Simulation summary

Task: estimate the r²SCAN+rVV10//rev-vdW-DF2 result for the CH<sub>2</sub>C(CH)CH<sub>2</sub>* fragmentation step giving CH<sub>2</sub>CCH<sub>2</sub>* + CH* on a RhAl(110) slab with an Al/Rh mixed termination (remark: the same calculation in rev-vdW-DF2 missed its lab check; the saddle has no imaginary mode on a rigid slab).
Answer: E<sub>TS</sub> − E<sub>IS</sub>, with the adsorbed reactant as initial state 0.86 eV

Task: estimate the r²SCAN result for interstitial Co in 4H-SiC in P63mc (in the lowest form on its migration path) (remark: not checked against measurements).
Answer: relaxation volume in charge state 0 8.8 Å³

Task: estimate the r²SCAN+rVV10 result for one Ne atom in hydrogenated amorphous silicon, with 10% H (modelled as H12Si108) (at one cell's lowest site, centred 2.27 Å from the nearest atom of the undisturbed glass, closest contact Ne to H 2.35 Å) (remark: not checked against measurements; a learned potential made the glass).
Answer: dissolution energy (referenced to the free gas, negative if favorable) -0.06 eV and zero-point energy correction to the solution energy 0.01 eV

Q: What does LAK on r²SCAN geometries give for an O atom (bonded to 1 In and 2 Ga; 3.00 Å from the defect) at interstitial H (charge +1; as a hydroxyl; nearest metals Ga at 2.5 Å, Ga at 2.5 Å, Ga at 2.7 Å, Ga at 2.7 Å and Ga at 2.8 Å) in amorphous InGaZnO_x (In/Ga/Zn molar ratio 1/4/1) (remark: such values missed their lab check; a learned potential made the glass)?
A: The C_Q(¹⁷O) is 5.18 MHz.

Task: estimate the ωB97M-V//ωB97X-D3(BJ) result for the gas-phase dissociation iPr-amd⁺ (rearranged) → CH3CNCH(CH3)2 + NiPr⁺ (rearranged) (parent molecule: the neutral radical of the N,N'-diisopropylacetamidinato ligand) (remark: not checked against measurements).
Answer: dissociation energy (T = 0 K) 4.38 eV

Task: estimate the r²SCAN+rVV10 result for the etch step *Hf + *OH + HF(g) + H2O(g) → *Hf-F + H2O(g) + H2O(g) (HF turning OH into H2O, with H2O as the proton's relay) on hydroxylated (-111) surface of monoclinic HfO<sub>2</sub>, with 2.3 terminal OH, 2.3 bridging OH and 2.3 H<sub>2</sub>O per nm² (1.31 nm² cell) (remark: not checked against measurements; no saddle was found; the barrier from the intact adsorbed state is unknown).
Answer: barrier height measured from the initial state of the reaction path 0.00 eV

Task: estimate the r²SCAN+rVV10//rev-vdW-DF2 result for the reaction SiH4* → SiH3* + H* on Ni/Si-terminated NiSi(111) precovered with 1.3 (Cp) per nm² (1.54 nm² cell) (remark: not checked against measurements; an adsorbed state may be short-lived).
Answer: reaction energy with each species adsorbed separately -1.48 eV

Task: estimate the r²SCAN+rVV10 result for tricarbonyl(trimethylenemethane)ruthenium adsorbed on amorphous InGaZnO<sub>4</sub> with 6.9 OH/nm² (1.16 nm² cell) (remark: not checked against measurements; one patch of a glass that a learned potential made; the slab has a lower form).
Answer: molecular adsorption energy (negative if bound) -0.82 eV

Task: estimate the binary-encounter-Bethe (BEB) theory on Hartree-Fock orbitals with an ωB97M-V threshold result for gaseous Ni(CO)3(NMe3) (name: tricarbonyl(trimethylamine)nickel) (remark: not checked against measurements; its ionization threshold is unsure; Hartree-Fock's electronic state may differ from DFT's).
Answer: total electron ionization cross section at 50 eV 17.6 Å², total electron ionization cross section at 70 eV 19.9 Å², total electron ionization cross section at 100 eV 20.6 Å², total electron ionization cross section at 200 eV 17.9 Å², total electron ionization cross section at 500 eV 11.5 Å² and total electron ionization cross section at 1000 eV 7.25 Å²

Task: estimate the PBEsol on r²SCAN geometries result for Na on Zn's site at the coherent twin boundary on (111) in ZnSe in F-43m (a rotation twin, charge -1) (remark: not checked against measurements).
Answer: dopant segregation energy at the site closest to the fault plane, taken from the side of the polar fault with the lower dopant energy, negative values meaning segregation is favored -0.024 eV

Task: estimate the transition-state theory on ωB97M-V//r²SCAN+rVV10 result for the reaction [C4H9O3P]H* + MoO2Cl2 → [C4H9O3P]MoO2Cl* + HCl at a full inhibitor layer of butylphosphonic acid (bound by BuPO3H2 + OH* → PC4H10O3* + H2O; 3.4 per nm²), less one molecule per cell, on amorphous SiO<sub>2</sub> with 4.1 OH/nm² (1.45 nm² cell, gas at 10 Pa) (remark: not checked against measurements; one patch of a glass that a learned potential made; the slab has a lower form; with estimated vibrations).
Answer: base-10 logarithm of the reactive sticking coefficient, 400 °C -0.2

Q: What does HSE06 on r²SCAN geometries give for an In atom (with a share of the trapped electrons; neighbours O at 2.09, 2.18, 2.19 and 2.43 Å; nearest metal Zn at 2.64 Å; 1.78 Å from the defect) at an O vacancy holding one H (charge -1; as H on metal; the missing O was bonded to 2 In, 1 Ga and 1 Zn; nearest metals Zn at 1.8 Å, In at 1.8 Å, Zn at 2.5 Å, In at 2.7 Å and In at 3.5 Å) in amorphous InGaZnO_x (In/Ga/Zn molar ratio 4/1/1) (remark: such values missed their lab check, which had only other elements; a learned potential made the glass; it may ionize in a larger cell; metals trap two of the electrons, and in HSE06 such forms are almost never as stable as charge +1)?
A: The ¹¹⁵In nuclear quadrupole coupling constant (C_Q) is -274 MHz and the quadrupolar asymmetry is 0.72.